DFT results

r²SCAN+rVV10 run on single W-for-Se substitution in a freestanding 2H-WSe2 monolayer strained in plane to εxx = εyy = +4% finished: most stable charge state for EF at midgap = 0.00 e
HSE06 run on W on S's site in free-standing monolayer WS2 (2H) under 2% biaxial tension finished: most stable charge state for EF at midgap = 0.00 e, most positive stable charge state = 1 e, lowest stable charge state = -1 e
dielectric-dependent range-separated hybrid r²SCAN run on Ta_Zr in free-standing monolayer 1T-ZrSe2 (remark: a charge is only barely stable) finished: most stable charge state for EF at midgap = 1 e, most positive stable charge state = 1 e, lowest stable charge state = -2 e
HSE06 run on an adatom of W on free-standing monolayer 2H-MoS2 finished: most stable charge state for EF at midgap = 0.00 e, most positive stable charge state = 1 e, lowest stable charge state = -1 e